According to DFT-PBEsol, an ultrathin sheet of ordered MoS1.5Se0.5 (ε_biax = -1% in plane) (remark: doubtful) has an electron affinity χ of 3.76 eV.
At the DFT-PBE level, a sheet of HfSnSeS3 (+1.6% uniaxial strain in its plane, at right angles to a shortest lattice vector, other dimensions held) shows an electron affinity χ of 6.21 eV.
At the DFT-PBEsol level, an ultrathin sheet of ordered CdS0.5Se0.5 (remark: doubtful) shows an electron affinity χ of 4.72 eV.
According to DFT-PBE, an ultrathin sheet of SnPtS3Se (uniaxial ε = +3% along the shortest lattice translation) (remark: doubtful) has an electron affinity χ of 5.01 eV.
According to DFT-r2SCAN, an ultrathin sheet of ordered GaSe0.5S0.5 (ε_biax = +2% in plane) (remark: doubtful) has an electron affinity χ of 4.07 eV.
According to PBEsol+D3(BJ), a sheet of InGaSSe (+1% uniaxial strain along a shortest lattice vector) (remark: doubtful) has an electron affinity χ of 4.33 eV.
According to HSE03, a sheet of NiClI (+1% biaxial strain in its plane) (remark: doubtful) has an electron affinity χ of 4.67 eV.
According to DFT-PBE, an ultrathin sheet of ordered In0.5Ga0.5Se (ε_biax = -0.75% in plane) (remark: doubtful) has an electron affinity χ of 4.47 eV.
At the DFT-HSE06 level, an ultrathin sheet of WS2 (tungsten disulfide) (ε_biax = +2% in plane) shows an electron affinity χ of 4.19 eV.
According to DFT-HSE06, an ultrathin sheet of SnGeSb4Te8 (uniaxial strain εyy = -1.6%, y in-plane and ⊥ shortest lattice vector) (remark: doubtful) has an electron affinity χ of 4.91 eV.
At the DFT-PBE level, an ultrathin sheet of InOCl (indium oxychloride) shows an electron affinity χ of 4.85 eV.
At the DFT-r2SCAN level, an ultrathin sheet of TlGaS2 (thallium gallium disulfide) (constrained to the TlGaSe2 lattice) (remark: doubtful) shows an electron affinity χ of 4.81 eV.
According to DFT-PBE, an ultrathin sheet of Ga3Se2S (ε_biax = -1.5% in plane) has an electron affinity χ of 3.73 eV.
At the DFT-PBEsol level, a sheet of VSeTe (+3% uniaxial strain along a shortest lattice vector) shows an electron affinity χ of 5.17 eV.
At the DFT-r2SCAN level, an ultrathin sheet of ordered W0.5Mo0.5Te2 shows an electron affinity χ of 3.77 eV.
According to DFT-PBEsol, an ultrathin sheet of SnO (tin monoxide) has an electron affinity χ of 2.47 eV.